crystal & space group & case & method & result \\
\hline
Hf2Ag & I4/mmm & on the lattice of Ti2Ag & r2SCAN & bulk resistivity × MFP, basal plane 13.59 10⁻¹⁶ Ω m²; ρλ along the c-axis 9.860 10⁻¹⁶ Ω m² \\
NbAuIn2 & P4/mmm & - & r2SCAN & bulk resistivity × MFP, basal plane 22.80 10⁻¹⁶ Ω m²; ρλ along the c-axis 21.60 10⁻¹⁶ Ω m² \\
ZnVN2 & R-3m & on the lattice of MgVN2 & r2SCAN & bulk resistivity × MFP, basal plane 6.123 10⁻¹⁶ Ω m²; ρλ along the c-axis 68.17 10⁻¹⁶ Ω m² \\
rhombohedral Sc2NO & R-3m & - & r2SCAN & bulk resistivity × MFP, basal plane 10.05 10⁻¹⁶ Ω m²; ρλ along the c-axis 13.34 10⁻¹⁶ Ω m² \\
tetragonal Ti-Ir-Rh-Ga compound TiIrRhGa & I-4m2 & - & r2SCAN & bulk resistivity × MFP, basal plane 103.8 10⁻¹⁶ Ω m²; ρλ along the c-axis 5.539 10⁻¹⁶ Ω m² \\
trigonal Sc-Hf-Au compound Sc2HfAu2 & P-3m1 & - & PBEsol & bulk resistivity × MFP, basal plane 15.78 10⁻¹⁶ Ω m²; ρλ along the c-axis 26.69 10⁻¹⁶ Ω m²; νH 0.391; polycrystalline longitudinal sound velocity 3.674 km/s; polycrystalline transverse sound velocity 1.556 km/s; Debye temperature from elastic constants 188.6 K \\
HfTiZnCu & P4mm & on the lattice of HfTiAuCu & PBEsol & bulk resistivity × MFP, basal plane 13.19 10⁻¹⁶ Ω m²; ρλ along the c-axis 43.65 10⁻¹⁶ Ω m² \\
tetragonal La2NiCuC (lanthanum nickel copper carbide) & P4/mmm & - & PBEsol & bulk resistivity × MFP, basal plane 16.69 10⁻¹⁶ Ω m²; ρλ along the c-axis 6.981 10⁻¹⁶ Ω m²; νH 0.329; polycrystalline longitudinal sound velocity 4.497 km/s; polycrystalline transverse sound velocity 2.268 km/s; Debye temperature from elastic constants 279.7 K \\
tetragonal Mg-Sc-Ni compound MgSc2Ni & P4/mmm & - & r2SCAN & bulk resistivity × MFP, basal plane 11.90 10⁻¹⁶ Ω m²; ρλ along the c-axis 11.89 10⁻¹⁶ Ω m² \\
tetragonal AuB (gold boride) & I4/mmm & - & PBEsol & bulk resistivity × MFP, basal plane 7.763 10⁻¹⁶ Ω m²; ρλ along the c-axis 22.45 10⁻¹⁶ Ω m² \\
hexagonal La-Sc compound LaSc3 & P-6m2 & - & r2SCAN & bulk resistivity × MFP, basal plane 16.15 10⁻¹⁶ Ω m²; ρλ along the c-axis 13.11 10⁻¹⁶ Ω m² \\
tetragonal TiNbSi (titanium niobium silicide) & I4mm & - & r2SCAN & bulk resistivity × MFP, basal plane 13.87 10⁻¹⁶ Ω m²; ρλ along the c-axis 9.158 10⁻¹⁶ Ω m² \\